Computed values

crystal  space group  system  theory  remark  result
monoclinic SrCa3Cu2O6  Cm  -  r2SCAN meta-GGA  -  dω_max/dP 8.4 cm-1/GPa; Grüneisen parameter of the highest-frequency mode 1.55; lowest mode gamma of vibrations at 50 cm-1 or higher 0.1; B_0 116 GPa
orthorhombic AgCuIn2Sn2S8  Imm2  -  r2SCAN with spin–orbit coupling  The undoped crystal's own electrons and holes change the coefficient by 10 μV/K or more up to 10¹⁸ per cm³ at 600 K and up to 10¹⁹ at 900 K, and the second set's often at heavier doping and lower temperature too. Those values, of which some even have their sign reversed, hang on the gap, and on giving electrons and holes the same relaxation time. r2SCAN usually makes a gap too narrow. HSE06 gives these bands a gap of 1.38 eV  intrinsic S at 600 K -455 μV K⁻¹; intrinsic S at 900 K -331 μV K⁻¹
tetragonal SrHfN2  P4/nmm  at a temperature of 300 K  r2SCAN meta-GGA  -  50% quantile of the κ_L-weighted phonon frequency distribution for a 100 nm grain size 101 1/cm; 90% quantile of the κ_L-weighted phonon frequency distribution for a 100 nm grain size 466 1/cm
rhombohedral YMn3(BO3)4  R3  -  r2SCAN+U and HSE06  signs depend on the cell's orientation  e11 component of the piezoelectric stress tensor 0.53 C m⁻²; e14 component of the piezoelectric stress tensor 0.00 C m⁻²; e15 component of the piezoelectric stress tensor -0.11 C m⁻²; e22 component of the piezoelectric stress tensor 0.13 C m⁻²; e31 component of the piezoelectric stress tensor 0.23 C m⁻²; e33 component of the piezoelectric stress tensor 0.21 C m⁻²